DFT results

At the DFT-PBEsol level, In2AlP2As [P3m1] shows a transverse acoustic velocity vT in polycrystalline form of 2.735 km/s and a Debye temperature (elastic) of 312.6 K.

At the DFT-PBE level, Co₂Pt₂SiGe [P6̄m2, #187] shows a net magnetic moment μ of 0.32 μB per atom.